RuO4 adsorbed on TiN(111) with a full monolayer of NH at the next N lattice sites, molecularly adsorbed at 1.08 per nm²
functional: r2SCAN+rVV10
remark: an idealized termination; a bond of the surface opens
deformation energy of the surface: 3.44 eV
deformation energy of the adsorbate: 2.93 eV
interaction energy of the deformed adsorbate and surface: -9.15 eV
nonlocal dispersion term of the adsorption energy: -0.18 eV
zero-point energy change on adsorption: 0.00 eV
highest harmonic wavenumber of the adsorbate: 968 cm-1